First-principles data

With r²SCAN+rVV10, we obtain for an O atom (in a molecule with no bond to the surface; bonded to C; accepting 2 H bonds from O) of intact adsorbed acetic acid on a-SiO2 with OH coverage of 4.1 nm⁻² (coverage 0.69 per nm²) (remark: one small patch, and a learned potential made the glass; the surface is metastable, as it has a lower form) a d_O-C of 1.23 Å, a smallest hydrogen–acceptor separation in hydrogen bonds donated to this atom by oxygen of 1.74 Å and a height above the topmost non-hydrogen atom of the adsorbate-free surface of -0.3 Å.